Computed values

Compound	Case	Theory	Remark	Ga 2p chemical shift in binding energy, referenced to the average of all Ga sites in the defect-free film [eV]
InGaZnO4 in the amorphous state	Ga atom (neighbours O at 1.86, 1.88, 1.89, 2.09 and 2.11 Å; nearest metal Zn at 2.96 Å), defect-free quenched configuration #1	HSE06 ΔSCF on r2SCAN geometries	not checked against measurements; a learned potential made the glass	-0.02